DFT (LDA) predicts that Cs2LiAlF6 (P-3m1) has a volume per atom of 15 Å³ per atom. mBEEF predicts that Ta2NiAl3 (P63/mmc) has a density of states N(E) averaged over approximately EF ± 0.4 eV of 0.408 states/eV per atom. DFT-r2SCAN gives ordered Sc0.5Al0.5N (P-4m2) (biaxially strained by -2% in the (001) plane) a strain perpendicular to the (001) plane of 2.300 %. DFT-r2SCAN gives La3Ni2Au (P4/mmm) (remark: without LO-TO splitting) a top zone-centre optical mode of 115 cm-1. AM05 gives Ag2CdSiSe2S2 (Pc) an average electron effective mass of 0.14 m0. DFT-r2SCAN gives SrCa4CdSe6 (C2/m) (biaxially strained by -3.6% in the (010) plane, cell otherwise fixed) an ε(0) of 13. optB88-vdW gives Sn7Ge6Pb3 (Pm) (remark: doubtful: it includes the strain energy of another functional's geometry) a formation enthalpy of 0.1 eV per atom. DFT-PBEsol predicts that V3MoSi2 (Fmm2) has a formation enthalpy of -0.5 eV per atom. BEEF-vdW gives VRu2Si (P4/mmm) a volume per atom of 13 Å³ per atom. optB88-vdW gives CaAs2N4 (Cc) (remark: doubtful) a directionally averaged hole effective mass (harmonic mean) of 1.211 m0. PET-OMat-S (machine-learned potential) predicts that RhIn2 (P4/mmm) (using the CoIn2 cell parameters) (remark: without LO-TO splitting) has a top zone-centre optical mode of 251 cm-1. DFT-PBEsol predicts that ordered In1.5Al0.5P (Ibam) has a volume per atom of 23 Å³ per atom. MS0 gives KIn3F4 (Pm) a directionally averaged hole effective mass (harmonic mean) of 0.741 m0. DFT-PBEsol predicts that phi-AgIn2 (I4/mcm) (biaxially strained by -1.5% in the (110) plane) (remark: without LO-TO splitting) has a top zone-centre optical mode of 184 cm-1. optB88-vdW predicts that Ni5AgSn2 (Amm2) (remark: doubtful: it includes the strain energy of another functional's geometry) has a formation enthalpy of 0.0 eV per atom. DFT-PBEsol gives LiFeF6 (R-3) (using the LiOsF6 cell parameters) a net spin moment of 0.4 μB/atom.